First-principles data

In-Ga-O in the amorphous phase (In:Ga at. ratio 1:1), O atom (bonded to 1 In and 2 Ga; 3.00 Å from the defect) at interstitial H (charge -1; as H on metal; nearest metals Ga at 1.7 Å, In at 1.9 Å, Ga at 2.9 Å, Ga at 3.0 Å and In at 3.5 Å); r2SCAN meta-GGA (remark: such values missed their lab check; a learned potential made the glass; usually not the lowest form at this charge); ¹⁷O C_Q 5.21 MHz; EFG asymmetry parameter η 0.42
In-Zn-O in the amorphous phase (In:Zn at. ratio 5:1), O atom (bonded to 2 In and 2 Zn; 2.89 Å from the defect) at an O vacancy holding one H (charge +1; as H on metal; the missing O was bonded to 3 In; nearest metals In at 2.0 Å, In at 2.3 Å, In at 2.3 Å, Zn at 3.0 Å and In at 3.4 Å); r2SCAN meta-GGA (remark: such values missed their lab check; a learned potential made the glass); ¹⁷O C_Q -1.99 MHz; EFG asymmetry parameter η 0.54
amorphous phase of In-Ga-Zn-O with 2:1:2 cation stoichiometry, O atom (bonded to 2 In, 1 Ga and 1 Zn; 3.35 Å from the defect) at an O vacancy holding two H (charge +2; as one H on metal and a hydroxyl; the missing O was bonded to 3 In and 1 Zn; nearest metals Zn at 1.9 Å, In at 2.1 Å, In at 2.2 Å, Ga at 3.7 Å and In at 3.8 Å); HSE06 on r2SCAN geometries (remark: such values missed their lab check; a learned potential made the glass); ¹⁷O C_Q -3.90 MHz
Ga-Zn-O in the amorphous phase (Ga:Zn at. ratio 1:5), O atom (neighbours Zn at 1.78 Å (which has 3 O), Zn at 1.91 Å (4 O), Zn at 1.91 Å (4 O); 3.05 Å from the defect) at an O vacancy holding one H (charge +1; as H on metal; the missing O was bonded to 1 Ga and 2 Zn; nearest metals Ga at 1.8 Å, Zn at 1.9 Å, Zn at 2.4 Å, Zn at 3.3 Å and Zn at 3.6 Å); r2SCAN meta-GGA (remark: such values missed their lab check; a learned potential made the glass); ¹⁷O C_Q 3.88 MHz; EFG asymmetry parameter η 0.82
amorphous phase of In-Ga-Zn-O with 2:3:1 cation stoichiometry, O atom (bonded to 3 Ga; 1.94 Å from the defect) at interstitial H (charge +1; as a hydroxyl; nearest metals Ga at 2.4 Å, Ga at 2.6 Å, In at 2.7 Å, Ga at 2.8 Å and Ga at 3.0 Å); r2SCAN meta-GGA (remark: such values missed their lab check; a learned potential made the glass); ¹⁷O C_Q 4.62 MHz; EFG asymmetry parameter η 0.54
amorphous phase of In-Ga-Zn-O with 3:1:1 cation stoichiometry, O atom (bonded to 2 In and 2 Zn; 2.41 Å from the defect) at an O vacancy with one H 2.8 Å away (charge -1; as H on metal; the missing O was bonded to 3 In; the metals nearest to the vacant site are In at 1.6 Å, In at 1.8 Å, In at 2.3 Å, In at 3.2 Å and Ga at 3.6 Å); r2SCAN meta-GGA (remark: such values missed their lab check; a learned potential made the glass; it may ionize in a larger cell; metals trap two of the electrons, and in HSE06 such forms are almost never as stable as charge +1; the sign means little, as η is near 1); ¹⁷O C_Q 2.44 MHz; EFG asymmetry parameter η 0.90
amorphous In-Ga oxide (In:Ga = 1:2), O atom (bonded to 3 Ga at 1.84 to 1.89 Å), defect-free, quenched sample 6; LAK on r2SCAN geometries (remark: such values missed their lab check; a learned potential made the glass); ¹⁷O C_Q 4.80 MHz
In-Zn-O in the amorphous phase (In:Zn at. ratio 1:2), O atom (bonded to 2 In and 2 Zn; 2.79 Å from the defect) at an O vacancy with two H 4.3 Å away (charge 0; as two H on metals; the missing O was bonded to 4 In; the metals nearest to the vacant site are In at 2.2 Å, In at 2.7 Å, In at 2.7 Å, In at 2.9 Å and Zn at 3.0 Å); LAK on r2SCAN geometries (remark: such values missed their lab check; a learned potential made the glass; includes a lasting rearrangement of the glass); ¹⁷O C_Q -1.61 MHz
amorphous In-Ga oxide (In:Ga = 2:1), O atom (bonded to 2 In and 1 Ga; to 3 In and 1 Ga without the defect; 3.95 Å from the defect) at an O vacancy with one H 2.6 Å away (charge -1; as H on metal; the missing O was bonded to 2 In and 1 Ga; the metals nearest to the vacant site are In at 1.4 Å, In at 1.9 Å, Ga at 2.2 Å, In at 3.4 Å and In at 3.4 Å); HSE06 on r2SCAN geometries (remark: such values missed their lab check; a learned potential made the glass; metals trap two of the electrons, and in HSE06 such forms are almost never as stable as charge +1; the sign means little, as η is near 1); ¹⁷O C_Q 2.41 MHz
amorphous phase of In-Ga-Zn-O with 1:4:1 cation stoichiometry, O atom (bonded to 3 Ga; to 2 Ga and 1 Zn without the defect; 3.90 Å from the defect) at an O vacancy (charge +2; the missing O was bonded to 2 Ga and 1 Zn; nearest metals Ga at 1.6 Å, Ga at 2.4 Å, Zn at 2.7 Å, Ga at 3.0 Å and Ga at 3.5 Å); HSE06 on r2SCAN geometries (remark: such values missed their lab check; a learned potential made the glass; includes a lasting rearrangement of the glass); ¹⁷O C_Q 6.04 MHz
amorphous phase of In-Ga-Zn-O with 3:2:1 cation stoichiometry, O atom (bonded to 2 In and 1 Ga at 1.82 to 2.05 Å), pristine structure from quench run 8; r2SCAN with semicore states (remark: such values missed their lab check; a learned potential made the glass); ¹⁷O C_Q 4.50 MHz
Ga-Zn-O in the amorphous phase (Ga:Zn at. ratio 1:1), O atom (bonded to 1 Ga and 3 Zn; 2.97 Å from the defect) at interstitial H (charge -1; as H on metal; nearest metals Zn at 1.6 Å, Zn at 1.8 Å, Ga at 2.8 Å, Zn at 2.9 Å and Zn at 2.9 Å); LAK on r2SCAN geometries (remark: such values missed their lab check; a learned potential made the glass; usually not the lowest form at this charge); ¹⁷O C_Q -2.81 MHz
In-Zn-O in the amorphous phase (In:Zn at. ratio 2:1), O atom (bonded to 2 In and 1 Zn at 1.93 to 2.14 Å), pristine structure from quench run 3; LAK on r2SCAN geometries (remark: such values missed their lab check; a learned potential made the glass); ¹⁷O C_Q 4.59 MHz
Ga-Zn-O in the amorphous phase (Ga:Zn at. ratio 5:1), O atom (bonded to 1 Ga and 2 Zn; 3.33 Å from the defect) at an O vacancy (charge 0; the missing O was bonded to 2 Ga and 1 Zn; nearest metals Ga at 1.2 Å, Ga at 1.6 Å, Zn at 2.5 Å, Ga at 3.1 Å and Ga at 3.3 Å); LAK on r2SCAN geometries (remark: such values missed their lab check; a learned potential made the glass); ¹⁷O C_Q 4.60 MHz
amorphous phase of In-Ga-Zn-O with 5:1:6 cation stoichiometry, O atom (bonded to 1 In and 3 Zn at 1.93 to 2.20 Å), pristine structure from quench run 7; LAK on r2SCAN geometries (remark: such values missed their lab check; a learned potential made the glass); ¹⁷O C_Q 2.18 MHz
Ga-Zn-O in the amorphous phase (Ga:Zn at. ratio 1:2), O atom (bonded to 1 Ga and 3 Zn; 3.38 Å from the defect) at an O vacancy (charge 0; the missing O was bonded to 1 Ga and 3 Zn; nearest metals Zn at 1.6 Å, Zn at 1.7 Å, Ga at 1.8 Å, Zn at 2.3 Å and Zn at 3.5 Å); r2SCAN meta-GGA (remark: such values missed their lab check; a learned potential made the glass); ¹⁷O C_Q -3.58 MHz; EFG asymmetry parameter η 0.47
a-In2O3, O atom (bonded to 3 In at 2.04 to 2.20 Å), pristine structure from quench run 6; r2SCAN with semicore states (remark: such values missed their lab check; a learned potential made the glass); ¹⁷O C_Q 4.52 MHz
low-density amorphous InGaZnO4 (5.53 g/cm³), O atom (bonded to 2 Ga and 1 Zn; to 1 In, 2 Ga and 1 Zn without the defect; 3.20 Å from the defect) at an O vacancy with one H 2.6 Å away (charge -1; as H on metal; the missing O was bonded to 2 In and 1 Zn; the metals nearest to the vacant site are In at 1.5 Å, In at 1.9 Å, Zn at 3.3 Å, Zn at 3.4 Å and Zn at 3.5 Å); HSE06 on r2SCAN geometries (remark: such values missed their lab check; a learned potential made the glass; the structure isn't a minimum in HSE06; metals trap two of the electrons, and in HSE06 such forms are almost never as stable as charge +1); ¹⁷O C_Q 3.76 MHz
amorphous Ga-Zn oxide (Ga:Zn = 2:1), O atom (bonded to 2 Ga and 2 Zn; 3.76 Å from the defect) at an O vacancy (charge +2; the missing O was bonded to 3 Ga; nearest metals Ga at 1.7 Å, Ga at 1.9 Å, Ga at 2.5 Å, Ga at 3.3 Å and Zn at 3.3 Å); r2SCAN meta-GGA (remark: such values missed their lab check; a learned potential made the glass; includes a lasting rearrangement of the glass); ¹⁷O C_Q -3.66 MHz; EFG asymmetry parameter η 0.65
In-Zn-O in the amorphous phase (In:Zn at. ratio 1:5), O atom (bonded to 1 In and 2 Zn at 1.94 to 2.06 Å), pristine structure from quench run 6; r2SCAN with semicore states (remark: such values missed their lab check; a learned potential made the glass); ¹⁷O C_Q 2.59 MHz
In-Ga-O in the amorphous phase (In:Ga at. ratio 3:1), O atom (bonded to 2 In and 1 Ga at 1.84 to 2.30 Å), pristine structure from quench run 8; LAK on r2SCAN geometries (remark: such values missed their lab check; a learned potential made the glass); ¹⁷O C_Q 4.80 MHz
amorphous phase of In-Ga-Zn-O with 10:1:1 cation stoichiometry, O atom (bonded to 3 In and 1 Zn; 3.65 Å from the defect) at an O vacancy (charge +2; the missing O was bonded to 2 In and 1 Zn; nearest metals Zn at 1.9 Å, In at 2.2 Å, In at 2.3 Å, In at 3.2 Å and In at 3.5 Å); HSE06 on r2SCAN geometries (remark: such values missed their lab check; a learned potential made the glass; the sign means little, as η is near 1); ¹⁷O C_Q 2.05 MHz
amorphous phase of In-Ga-Zn-O with 1:2:1 cation stoichiometry, O atom (bonded to 2 In and 1 Ga; 3.03 Å from the defect) at interstitial H (charge -1; as H on metal; nearest metals Ga at 1.6 Å, In at 2.1 Å, Zn at 2.9 Å, Zn at 3.4 Å and Zn at 3.4 Å); HSE06 on r2SCAN geometries (remark: such values missed their lab check; a learned potential made the glass; usually not the lowest form at this charge; includes a lasting rearrangement of the glass); ¹⁷O C_Q 6.48 MHz
amorphous phase of In-Ga-Zn-O with 2:1:1 cation stoichiometry, O atom (bonded to 3 In and 1 Zn at 1.87 to 2.42 Å), pristine structure from quench run 8; LAK on r2SCAN geometries (remark: such values missed their lab check; a learned potential made the glass); ¹⁷O C_Q 2.23 MHz